Simulation summary

| Formula | Symmetry | System | Theory | Strain energy per atom [meV per atom] | Uniaxial stress σ (positive in tension) [GPa] |
|---|---|---|---|---|---|
| calcite-type SrCO3 | R-3c | +3% uniaxial strain along [1-100], other dimensions held | DFT (r2SCAN) | 4.172 | 3.436 |